{"compound": "Rb2PtICl3", "space_group": "Amm2", "method": "PBEsol, with HSE06's band energies", "momentum relaxation time of holes [fs]": 1, "hole mobility from full matrix elements, along the best axis [cm²/(V s)]": 2, "holes' density-of-states mass on HSE06's bands [mₑ]": 4.22, "size of the Seebeck coefficient with 10¹⁸ holes per cm³, by that model [μV/K]": 670, "weighted hole mobility, the mobility times the density-of-states mass to the power 3/2 [cm²/(V s)]": 8}